Calculated properties

DFT-r2SCAN predicts that Te incorporated on the O sublattice in bixbyite indium oxide (overall spin moment 1 μB when the defect charge is +1, 0 μB when it is 0) (remark: one charge is never the lowest (negative U); this method missed its lab check) has a transition level above valence band (+1/0) of 1.45 eV and a transition level below conduction band (+1/0) of 0.22 eV.
DFT-HSE06 gives Ba on Hf's site next to Ta on Hf's site in monoclinic HfO2 [P21/c] (in its lowest form at each charge) (remark: the spin is unsure; the pair may not be bound; not checked against measurements) a transition level above valence band (-2/-3) of 5.63 eV, a pressure coefficient of the transition level's height above the valence band (-2/-3) of 26 meV/GPa and a pressure coefficient of the transition level's depth below the conduction band (-2/-3) of -26 meV/GPa.
r2SCAN with HSE06 band edges gives an interstitial As atom in rutile titanium dioxide (remark: a lower state may be missing; a charge may not be stable; an unsure finite-size correction; the host's gap is unsure) a transition level above valence band (+5/+3) of 2.38 eV and a transition level below conduction band (+5/+3) of 1.00 eV.
r2SCAN with HSE06 band edges predicts that vanadium incorporated on the Al sublattice in cubic ordered Ga₀.₈₇₅Al₀.₁₂₅As [F-43m] (chemically ordered alloy) (remark: spin-orbit coupling matters here, and is left out; less sure for a partly filled d or f shell; a charge may not be stable; this method missed its lab check) has a transition level above valence band (0/-1) of 1.41 eV and a transition level below conduction band (0/-1) of 0.07 eV.
DFT-HSE06 gives Pt incorporated on the Al sublattice in alpha-alumina (overall spin moment 1 μB when the defect charge is -2, 0 μB when it is -3) (remark: one charge is never the lowest (negative U)) a transition level above valence band (-2/-3) of 6.08 eV and a transition level below conduction band (-2/-3) of 2.03 eV.
DFT-HSE06 gives substitutional Au neighboring substitutional Sb in diamond cubic silicon [Fd-3m] (energetically preferred configuration in each charge state) (remark: the spin is unsure) a transition level above valence band (0/-1) of 0.79 eV, a pressure coefficient of the transition level's height above the valence band (0/-1) of 5 meV/GPa and a pressure coefficient of the transition level's depth below the conduction band (0/-1) of -23 meV/GPa.
HISS gives an interstitial H atom neighboring an interstitial H atom in β-silicon nitride [P6₃/m] (overall spin moment 0 μB when the defect charge is +2, 1 μB when it is +1) (remark: one charge is never the lowest (negative U); the pair isn't bound at some charges; this method missed its lab check) a transition level above valence band (+2/+1) of 4.47 eV and a transition level below conduction band (+2/+1) of 2.15 eV.
G0W0 from r2SCAN + r2SCAN+rVV10 relaxation energies gives an interstitial Pt atom in cubic ordered AlSb₀.₇₅As₀.₂₅ [P-43m] (chemically ordered alloy) (remark: a lower state may be missing; spin-orbit coupling matters here, and is left out; less sure for a partly filled d or f shell; not converged with the cell's size; not checked against measurements) a transition level above valence band (+1/0) of 0.18 eV.
DD-RSH-CAM gives Pd on Pb's site in Pb2ZrTiO6 [R3m] (on the 3a site with 9 O neighbours at a mean 2.77 Å) (remark: a lower state may be missing; less sure for a partly filled d or f shell) a transition level above valence band (0/-1) of 2.55 eV, a transition level below conduction band (0/-1) of 1.86 eV, a transition level above valence band (-1/-2) of 3.42 eV and a transition level below conduction band (-1/-2) of 1.00 eV.
r2SCAN+rVV10 with HSE06 band edges gives Si incorporated on the Se sublattice in triclinic ordered GeSe₀.₂₅S₀.₇₅ [P-1] (chemically ordered alloy) a transition level above valence band (0/-2) of 0.62 eV and a transition level below conduction band (0/-2) of 1.00 eV.
DD-r2SCAN gives Ru incorporated on the In sublattice in zinc blende indium phosphide (energetically preferred configuration in each charge state) (remark: the spin is unsure) a transition level above valence band (0/-1) of 1.31 eV, a pressure coefficient of the transition level's height above the valence band (0/-1) of 10 meV/GPa and a pressure coefficient of the transition level's depth below the conduction band (0/-1) of 78 meV/GPa.
r2SCAN with HSE06 band edges predicts that Cr incorporated on the In sublattice in cubic ordered In₀.₂₅Al₀.₇₅As [P-43m] (chemically ordered alloy) (remark: less sure for a partly filled d or f shell; this method missed its lab check) has a transition level above valence band (+1/0) of 0.47 eV, a transition level below conduction band (+1/0) of 1.68 eV, a transition level above valence band (0/-1) of 1.21 eV and a transition level below conduction band (0/-1) of 0.94 eV.
DFT-HSE06 gives Pd incorporated on the Ga sublattice in zinc blende gallium arsenide [F-43m] (overall spin moment 2 μB when the defect charge is -1, 1 μB when it is -2) (remark: the spin is unsure) a transition level above valence band (-1/-2) of 1.09 eV and a transition level below conduction band (-1/-2) of 0.26 eV.
DFT-HSE06 gives Br incorporated on the Sb sublattice in cubic ordered AlSb₀.₁₂₅As₀.₈₇₅ [F-43m] (chemically ordered alloy) a transition level above valence band (+2/0) of 1.37 eV and a transition level below conduction band (+2/0) of 0.30 eV.
DFT-HSE06 predicts that W incorporated on the Si sublattice in zircon (ZrSiO₄) (remark: spin-orbit coupling matters here, and is left out; less sure for a partly filled d or f shell; the host's gap may be too narrow) has a transition level above valence band (+2/+1) of 3.47 eV, a transition level below conduction band (+2/+1) of 2.99 eV, a transition level above valence band (+1/0) of 4.36 eV, a transition level below conduction band (+1/0) of 2.10 eV, a transition level above valence band (0/-1) of 5.43 eV and a transition level below conduction band (0/-1) of 1.02 eV.
DFT-HSE06 gives Ni incorporated on the Sn sublattice in rutile tin dioxide (overall spin moment 1 μB when the defect charge is +1, 0 μB when it is 0) a transition level above valence band (+1/0) of 0.36 eV and a transition level below conduction band (+1/0) of 2.50 eV.
r2SCAN with HSE06 band edges gives Ta incorporated on the Hf sublattice in ordered Hf₀.₅Zr₀.₅O₂ [P2₁] (chemically ordered alloy) (remark: spin-orbit coupling matters here, and is left out; less sure for a partly filled d or f shell; an unsure finite-size correction; the carriers may be the host's own; a charge may not be stable; the host's gap may be too narrow; this method missed its lab check) a transition level above valence band (-3/-5) of 5.25 eV and a transition level below conduction band (-3/-5) of 0.46 eV.
r2SCAN with HSE06 band edges predicts that Pt on Ti's site in tetragonal PbTiO3 [P4mm] (remark: spin-orbit coupling matters here, and is left out; less sure for a partly filled d or f shell; the host's gap is unsure) has a transition level above valence band (0/-2) of 1.71 eV, a transition level below conduction band (0/-2) of 1.34 eV, a transition level above valence band (-2/-4) of 2.07 eV and a transition level below conduction band (-2/-4) of 0.99 eV.
DD-r2SCAN gives C incorporated on the Si sublattice neighboring F incorporated on the O sublattice in quartz (silica) [P3₂21] (spin-polarized, total moment 0 μB at charge state +1 and 1 μB at charge state 0, not the lowest-energy structure but a metastable one at charge state +1) (remark: it has rearranged away from the named sites) a transition level above valence band (+1/0) of 6.53 eV and a transition level below conduction band (+1/0) of 4.05 eV.
DFT-HSE06 gives Se incorporated on the O sublattice in YAG (YAG) [Ia-3d] (remark: the host's gap may be too narrow) a transition level above valence band (+4/+2) of 1.97 eV, a transition level below conduction band (+4/+2) of 4.31 eV, a transition level above valence band (+2/0) of 2.17 eV and a transition level below conduction band (+2/0) of 4.11 eV.
DD-r2SCAN gives N incorporated on the O sublattice neighboring Sr incorporated on the Zr sublattice in monoclinic zirconia (energetically preferred configuration in each charge state) (remark: not checked against measurements) a transition level above valence band (+3/+2) of 1.50 eV, a pressure coefficient of the transition level's height above the valence band (+3/+2) of 18 meV/GPa and a pressure coefficient of the transition level's depth below the conduction band (+3/+2) of -16 meV/GPa.
r2SCAN+rVV10 on r2SCAN geometries gives interstitial Ni in amorphous TiO₂ (averaged over the lowest-energy site in each cell) (remark: not checked against measurements; a learned potential made the glass) a transition level above valence band (+3/+2) of 0.78 eV.
DFT-HSE06 predicts that substitutional Si neighboring a native C interstitial in cubic carbon (C) [Fd-3m] (energetically preferred configuration in each charge state) has a transition level above valence band (+1/0) of 0.92 eV, a pressure coefficient of the transition level's height above the valence band (+1/0) of 1 meV/GPa and a pressure coefficient of the transition level's depth below the conduction band (+1/0) of 5 meV/GPa.
DD-RSH-CAM gives Cd incorporated on the Si sublattice in orthorhombic silicon carbodiimide nitride (Si₂CN₄) [Aea2] a transition level above valence band (-1/-2) of 2.71 eV and a transition level below conduction band (-1/-2) of 4.75 eV.